Computed values

Compound	System	Theory	Remark	Result
amorphous multicomponent oxide with In, Ga and Zn cations in a mole ratio of 2:1:1	In atom (neighbours O at 2.04, 2.14, 2.23 and 2.31 Å; H at 1.86 Å; nearest metal In at 3.13 Å; 1.86 Å from the defect) at an O vacancy holding two H (charge 0; as two H on metals; the missing O was bonded to 3 In and 1 Zn; nearest metals In at 2.0 Å, In at 2.2 Å, In at 2.3 Å, Zn at 3.1 Å and Ga at 3.6 Å)	r2SCAN ΔSCF	not checked against measurements; a learned potential made the glass	In 3d core-level binding energy shift relative to the In average in the defect-free film 0.30 eV
InGaZnO₄ in a low-density amorphous state at 5.53 g/cm³	O atom (neighbours Ga at 1.86 Å (which has 4 O), Zn at 1.94 Å (4 O), In at 2.32 Å (6 O), In at 2.40 Å (6 O)), defect-free, melt-quenched sample 4	r2SCAN ΔSCF	not checked against measurements; a learned potential made the glass	O 1s core-level binding energy shift relative to the O average in the defect-free film -0.01 eV
the reaction cyclo[C(CH2CH3)CH2CH2CH2CH2CH2]* → cyclo[C(CH2CH3)CH2CH2CH2CH2CH]* + H* on Ru(0001)	-	harmonic transition-state theory on r2SCAN+rVV10//rev-vdW-DF2	the same calculation in rev-vdW-DF2 missed its lab check on barriers	log10 of the forward rate constant in s⁻¹ at 200 °C 7.8; log10 of the forward rate constant in s⁻¹ at 300 °C 8.7; log10 of the forward rate constant in s⁻¹ at 400 °C 9.3; log10 of the reverse reaction rate per site in s⁻¹ at unit coverages and 300 °C 1.3
aqueous [Ce(OH)(H2O)7]³⁺	dodecahedral, singlet	ωB97M-V/SMD//B3LYP-D4 with 12 explicit outer waters	-	mean sum of IAO partial charges on the outer water molecules 0.85 e